Calculated properties

r2SCAN+rVV10 gives a (0001)-oriented alpha-dibismuth triselenide surface a valence band maximum below the vacuum level of 5.89 eV.

r²SCAN gives the (111) surface of YMoN2 (Pnma) a specific surface energy of 2.10 J m⁻².